At the r²SCAN level, tetragonal Y3Ru2Ni (P4/mmm, #123) shows an a-axis lattice constant of 3.408 Å, a c lattice constant of 10.03 Å, a calculated density of 7.524 g/cc, a mean distance to the closest neighbouring atom of 2.914 Å and a shortest nearest-neighbor distance of 2.895 Å.

At the MEAM (force field) level, tetragonal Ti3Pd4 (I4/mmm, #139) shows a lowest zone-center optical phonon frequency (negative if imaginary) of 90.11 cm-1.

At the HSEsol level, orthorhombic WAg (001) (Cmme, #67) (9.3 Å slab) (remark: doubtful: it includes the strain energy of another functional's geometry) shows a specific surface energy of 1.20 J/m2.

At the LDA+U level, the (001) surface of FeNb2O6 (C2/m) (17.9 Å film) shows a net magnetic moment μ of 0.44 Bohr magnetons per atom.

According to MACE-MPA-0 (machine-learned potential), the (100) surface of SrAuIn (Pnma) (7.7 Å film) has a specific surface energy of 0.65 J/m2.

According to GGA-PBEsol, a neutral missing Y atom (VY) in cubic BaYB12 (Fm-3m, #225) (56 atoms/cell) has an average DOS within approximately ±0.4 eV of the Fermi level of 0.058 states/eV per atom.

According to r2SCAN+D3(BJ)-ATM, S-site Br (Br(S)) (4-fold site) in hexagonal V3S4 (P63/m, #176) (1-in-16 replacement) has an average DOS within approximately ±0.4 eV of the Fermi level of 0.453 states/eV per atom.

According to SevenNet-0 (machine-learned potential), a neutral Au-on-Al antisite defect (AuAl) (site 1 of 4) in tetragonal CaAu4Al8Si (P4mm, #99) (28-atom cell, chemical potentials of the pure elements) has an E_form of -0.35 eV.

At the r²SCAN level, Mg-site Ag (AgMg) (site 1 of 2) in orthorhombic Mg3MoN4 (Pmn21, #31) (1-in-12 replacement) shows a substitution energy of 4.93 eV.

In experiments on bulk NbRh (phase not stated), the band gap is 0 eV (a metal, no gap). At the HSE level, orthorhombic NbRh (100) (Pmma, #51) (6.8 Å slab) shows a calculated VBM–CBM gap of 0.00 eV.

According to LDA, monoclinic Pd2PtB2 (C2, #5) (remark: doubtful: it includes the strain energy of another functional's geometry) has a Pt3B2–Pd3B2 mixing energy (R-3c endmembers as reference) of -14.80 meV per atom.

At the HSE level, rhombohedral KBiSTe (11-20) (R3m, #160) (6.4 Å slab) shows an IP of 4.77 eV.